DFT results

compound  space group  case  theory  remark  work function [eV]
SnSeTe  -  As on the Se site in a sheet, dopant: As, 14.3%  r2SCAN  doubtful  5.1
LiSc  P4/nmm  (100) surface, 9.6 Å film  r2SCAN  -  3.1